Computed values

Ti6Ta2CN7 (space group R-3m) by r2SCAN → bulk modulus K 301 GPa
Li4C3 (space group C2/m) by r2SCAN+rVV10 → bulk modulus K 64 GPa
NaCuInAlTe4 (space group I-4) by r2SCAN+rVV10 → bulk modulus K 40 GPa
Ta10Co10AlGe9 (space group P-4) by r2SCAN → bulk modulus K 203 GPa
YScO2S (space group P3m1) by r2SCAN → bulk modulus K 135 GPa
Ag2BiNi2V3O12 (space group I41/acd) by r2SCAN+U → bulk modulus K 118 GPa
AgZn2AlSe4 (space group I-42m) by r2SCAN → bulk modulus K 63 GPa
Cu6SnO8 (space group Fm-3m) by r2SCAN+U → bulk modulus K 149 GPa